compound  functional  distance to the closest Re atom at the transition state for the easiest surface hop [angstrom]  zTS − z_top(clean) for the lowest-barrier hop [angstrom]  q_Bader(TS), lowest-barrier hop [e]  magnitude of the adatom's Hirshfeld spin moment at the transition state of the lowest-barrier hop [μB]
single Hf atom adsorbed on Re(0001)  r2SCAN+rVV10  2.50  2.03  1.01  0.00